Calculated properties

formula; symmetry; system; functional; result
Br1 Cl1 H2 Na4 O2; Pm; -3% uniaxial strain along [010]; PET-OMat-S (machine-learned potential); lowest zone-center optical phonon frequency (negative if imaginary) 68.66 cm^-1
Ga1 Mn1 V1; I4mm; +1.5% uniaxial strain along [001], other dimensions held; PET-OMat-S (machine-learned potential); lowest zone-center optical phonon frequency (negative if imaginary) 175.7 cm^-1
Cu2ZnSnSeSTe2; Cm; -; MACE-MPA-0 (machine-learned potential); lowest zone-center optical phonon frequency (negative if imaginary) 54.66 cm^-1
Bi1 O3 Ti1; R-3c; -; GGA-PBEsol; lowest zone-center optical phonon frequency (negative if imaginary) 61.82 cm^-1
B1 Ga1 Ti1; P-6m2; -; HSE; lowest zone-center optical phonon frequency (negative if imaginary) -63.06 cm^-1
Ca2 Cu1 O4; I4/mmm; -; GGA-PBEsol; lowest zone-center optical phonon frequency (negative if imaginary) 124.3 cm^-1
ordered CuIn0.5Ga0.5Te2; I-4; -; GGA-PBEsol; "lowest zone-center optical phonon frequency (negative if imaginary) 51.15 cm^-1; orientation-averaged phonon thermal conductivity at 300 K 8.770 W m⁻¹ K⁻¹; 300 K lattice thermal conductivity (LTC) transverse to the c axis 8.926 W m⁻¹ K⁻¹; phonon thermal conductivity along the c-axis at 300 K 8.458 W m⁻¹ K⁻¹; isotopically pure lattice thermal conductivity κ_pure at 300 K, averaged over x, y and z 8.915 W m⁻¹ K⁻¹"
Ba2 Cr1 O6 Sb1; Fm-3m; -0.75% biaxial strain in the (111) plane; r²SCAN; lowest zone-center optical phonon frequency (negative if imaginary) 133.0 cm^-1